Formula  Symmetry  Case  Method  Result
tetragonal Cu$_{4}$Ni$_{3}$Fe  I4/mmm, No. 139  at 15 gigapascals  r2SCAN meta-GGA  density of states within about 0.2 eV of the Fermi level 0.778 states/eV per atom; spin polarisation near the Fermi level -43.99 %; largest spin moment on one atom 3.016 μB
monoclinic MoPt$_{2}$TeSe$_{5}$  Cm, No. 8  -  WC  formation energy -0.32 eV per atom